{"formula": "layered hexagonal MgMoN2", "case": "[0001], [11-20] shear strain component = +4.5%", "xc": "PBE0-1/3", "calculated band gap [eV]": 2.32}
{"formula": "orthorhombic InAl3PAs3", "sg": "Pmm2", "case": "8 GPa", "xc": "evGW@r²SCAN", "calculated band gap [eV]": 1.99}